Simulation summary

SCAN run on Sr2FeZnO6 in Fm-3m, at 9 GPa finished: magnetic moment per atom = 0.40 Bohr magnetons per atom
DFT-r2SCAN run on CrCo2PdN in P4/mmm finished: magnetic moment per atom = 1.27 Bohr magnetons per atom
DFT-HSE06 run on WCoNi2Ge2 in P4mm, at the lattice parameters of WPdNi2Ge2 finished: magnetic moment per atom = 0.49 Bohr magnetons per atom
r2SCAN+rVV10 run on Sr2MnWO6 in P21/c, under biaxial strain of +2.4% in the (100) plane, other dimensions fixed (remark: not the ground state) finished: magnetic moment per atom = 0.50 Bohr magnetons per atom
SCAN run on La2FeCoO6 in R-3 finished: magnetic moment per atom = 0.50 Bohr magnetons per atom
DFT-PBEsol run on CrPd3As2 in Ibam finished: magnetic moment per atom = 0.31 Bohr magnetons per atom
DFT-PBEsol run on Mn2Mo3Pt2Ni3 in P4/mmm (remark: doubtful: a reported test of magnetic order or of stability may not show what is said of it) finished: magnetic moment per atom = 0.75 Bohr magnetons per atom
vdW-DF-C09 run on Sr2IrInO6 in C2/m finished: magnetic moment per atom = 0.20 Bohr magnetons per atom
DFT-PBEsol run on MnFe2Co2 in Fmm2, +1.12% [010]/[001] shear strain finished: magnetic moment per atom = 1.95 Bohr magnetons per atom
BEEF-vdW run on Sc3RhCo2 in I4/mmm, at 1.5 GPa finished: magnetic moment per atom = 0.05 Bohr magnetons per atom
DFT-r2SCAN run on Co7GeSi6 in P4/mmm finished: magnetic moment per atom = 0.40 Bohr magnetons per atom
DFT-PBEsol run on Mn3Ge in Pm-3m, FM configuration finished: magnetic moment per atom = 1.27 Bohr magnetons per atom; vs expt.: Mn3Ge (D0_22, I4/mmm): saturation moment per atom = 0.23 μB (298 K, composition Mn3.4Ge)
DFT-PBEsol run on CoPtAgCu in Pmm2 finished: magnetic moment per atom = 0.46 Bohr magnetons per atom
DFT-PBEsol run on FePdS2 in P-6m2, at 8 GPa (remark: doubtful) finished: magnetic moment per atom = 0.13 Bohr magnetons per atom
DFT-r2SCAN run on MgY2Ni9 in R3m, +1.5% equibiaxial strain in (10-10) finished: magnetic moment per atom = 0.23 Bohr magnetons per atom
MS-PBEl run on Mn2Ni4PtPd in Pmmm finished: magnetic moment per atom = 1.36 Bohr magnetons per atom